{"formula": "Al9CuRu2", "sg": "P-3m1", "xc": "PET-OMat-S (machine-learned potential)", "arithmetic mean of the Voigt and Reuss shear moduli [GPa]": 55.90, "isotropic Young's modulus in the Voigt–Reuss–Hill (VRH) scheme [GPa]": 146.0, "elastic stiffness coefficient c11 [GPa]": 213.0, "elastic stiffness coefficient c12 [GPa]": 93.75, "elastic stiffness coefficient c13 [GPa]": 87.20, "elastic stiffness coefficient c33 [GPa]": 171.6}
{"formula": "RbKCaH4", "sg": "I4mm", "xc": "DFT-HSE06", "remark": "doubtful", "hole effective mass mh* harmonically averaged over directions [mₑ]": 2.084}
{"formula": "ordered In0.2Ga0.8Sb", "sg": "Imm2", "xc": "DFT-r2SCAN", "remark": "doubtful: the gap is so narrow that the bands may be inverted", "hole effective mass mh* harmonically averaged over directions [mₑ]": 0.045}
{"formula": "Sr2TeI2", "sg": "R-3m", "xc": "DFT (LDA)", "remark": "without LO-TO splitting", "highest phonon wavenumber at q = 0 (without LO–TO splitting) [cm⁻¹]": 156}